At the rev-vdW-DF2 level, the Mo(C$_2$H$_5$)F$_3$ adsorbate on Mo(110) shows a shortest Mo(adsorbate)–Mo(surface) bond length of 2.57 Å, a shortest C-Mo distance (adsorbate C, surface Mo) of 2.41 Å, a shortest H-Mo distance (adsorbate H, surface Mo) of 1.98 Å, a shortest F-Mo distance (adsorbate F, surface Mo) of 2.15 Å, a Mo–C bond distance in the adsorbate of 2.17 Å and a C–H bond distance in the adsorbate of 1.18 Å.